1. barium selenide (BaSe3) (P-42_1m): r2SCAN+rVV10 net magnetic moment 0.00 μB per atom
2. bismuth tin telluride (Bi4SnTe7) (P-3m1): Boltzmann equation in r2SCAN+rVV10 share of the lattice thermal conductivity that is tunnelling between modes at 300 K by the Boltzmann equation in r2SCAN 13.85 %, ratio of the best direction's lattice thermal conductivity to the worst's at 300 K by the Boltzmann equation in r2SCAN 2.86, lattice thermal conductivity in its worst direction at 300 K by the Boltzmann equation in r2SCAN 0.57 W/(m K), mean width of the phonons, as a share of their frequency, at 300 K by the Boltzmann equation in r2SCAN 2.54 %, mean lattice thermal conductivity in r2SCAN with dispersion forces at 300 K 1.29 W/(m K)
3. Y3BiS6 (P21/m): DFT-r2SCAN net magnetic moment 0.00 μB per atom
4. Hf-Ta-Pt compound HfTaPt6 (P6_3/mmc): DFT-PBEsol calculated band gap 0.00 eV
5. copper zinc gallium telluride (CuZn2GaTe4) (I-42m): HSE06+D3 calculated least direct gap 1.91 eV, calculated band gap with spin-orbit coupling 1.62 eV, density 5.98 g/cm³, energy above competing phases 4 meV/atom
6. copper mercury oxide (Cu2HgO4) (C2/m): DFT-r2SCAN formation energy -0.42 eV per atom
7. La-Ni-Cu-Sn compound LaNiCuSn2 (P4/nmm): DFT-r2SCAN formation energy -0.56 eV per atom
8. hafnium niobium carbide (Hf2NbC3) (Immm), (001) face: DFT-r2SCAN work function 3.57 eV
9. Bi2OSe2 (P4/nmm), temperature: 900, bands: hse06, carriers: holes, doping: 19: AMSET without the carriers' screening of phonons (r2SCAN's bands fitted to HSE06's, with spin-orbit coupling) Seebeck coefficient with 10¹⁹ holes per cm³ at 900 K by AMSET 114 μV/K, peak power factor with holes at 900 K by AMSET 17.7 μW/(cm K²), peak power factor with holes at 900 K by AMSET along the best axis 26.2 μW/(cm K²), ratio of the best axis's peak power factor with holes at 900 K by AMSET to the worst axis's at that doping 27.8, peak figure of merit with holes at 900 K for an assumed lattice 0.74
10. Fe-Ga compound Fe5Ga3 (I4/mmm), j: 0.68, double counting: fixed, bands: r2scan, kelvin: 600: r2SCAN+DMFT at 600 K with J = 0.68 eV and a fixed double counting resistivity's change with a tenth of the assumed scattering rate 18 %, paramagnet's power factor at 600 K by DMFT 1.4 μW/(cm K²), paramagnet's electronic thermal conductivity at 600 K by DMFT 11.5 W/(m K)
11. GaGeO3 (P-31m): DFT-r2SCAN lattice thermal conductivity along a at 300 K by the Boltzmann equation in r2SCAN 30.01 W/(m K), lattice thermal conductivity along b at 300 K by the Boltzmann equation in r2SCAN 30.01 W/(m K), lattice thermal conductivity along c at 300 K by the Boltzmann equation in r2SCAN 20.05 W/(m K), free path beyond which half of the heat is carried at 300 K by the Boltzmann equation in r2SCAN 185.9 nm, mean lattice thermal conductivity with one isotope of each element at 300 K by the Boltzmann equation in r2SCAN 27.23 W/(m K), share of the heat-carrying phonons' scattering that is by four-phonon collisions at 300 K by the Boltzmann equation in r2SCAN 3.1 %
12. ZnGeF6 (R-3): Boltzmann equation in r2SCAN share of the lattice thermal conductivity that is tunnelling between modes at 300 K by the Boltzmann equation in r2SCAN 5.56 %, ratio of the best direction's lattice thermal conductivity to the worst's at 300 K by the Boltzmann equation in r2SCAN 1.37, lattice thermal conductivity in its worst direction at 300 K by the Boltzmann equation in r2SCAN 5.15 W/(m K), mean width of the phonons, as a share of their frequency, at 300 K by the Boltzmann equation in r2SCAN 2.79 %, mean lattice thermal conductivity in r2SCAN at 300 K 5.78 W/(m K)
13. InSb3Te6 (P2_1/m): DFT-HSE06 calculated least direct gap 0.66 eV
14. holmium tin oxide (Ho2Sn2O7) (Fd-3m): DFT-HSE06 lattice thermal conductivity along a at 300 K by the Boltzmann equation in HSE06 2.77 W/(m K), lattice thermal conductivity along b at 300 K by the Boltzmann equation in HSE06 2.77 W/(m K), lattice thermal conductivity along c at 300 K by the Boltzmann equation in HSE06 2.77 W/(m K), free path beyond which half of the heat is carried at 300 K by the Boltzmann equation in HSE06 42.8 nm, mean lattice thermal conductivity with one isotope of each element at 300 K by the Boltzmann equation in HSE06 2.77 W/(m K), share of the heat-carrying phonons' scattering that is by four-phonon collisions at 300 K by the Boltzmann equation in HSE06 18.0 %
15. RbCdGeAs2 (P-1): r2SCAN+rVV10 bulk modulus 29 GPa
16. ordered ScIn0.5Al0.5 (P4/mmm): DFT-r2SCAN density 4.62 g/cm³, energy above competing phases 9 meV/atom, cohesive energy 4.02 eV/atom, states at Fermi level 0.54 per eV per atom